Computed values

Task: estimate the r²SCAN result for ordered Cd0.2Hg0.4Zn0.4S (space group R3m).
Answer: directionally averaged hole effective mass (harmonic mean) 0.303 m₀

Q: What does PBEsol+U give for LiTiNO (space group Pmmn)?
A: The directionally averaged hole effective mass (harmonic mean) is 0.387 m₀.

Task: estimate the DFT-LDA result for ordered Rb0.5Na0.5HI2 (space group I222).
Answer: directionally averaged hole effective mass (harmonic mean) 0.650 m₀

Q: What does optB88-vdW give for Hg3Al3S3I2Br (space group P31m)?
A: The directionally averaged hole effective mass (harmonic mean) is 0.706 m₀, the Voigt–Reuss–Hill shear modulus is 11.00 GPa, the Young's modulus (Voigt–Reuss–Hill average) is 28.12 GPa, the frequency of the highest optical mode at Γ in the computed cell is 467.5 cm⁻¹, the mixing energy relative to HgAlSBr and HgAlSI in the P3m1 structure is -4.530 meV/atom and the Poisson's ratio (Voigt–Reuss–Hill average) is 0.278.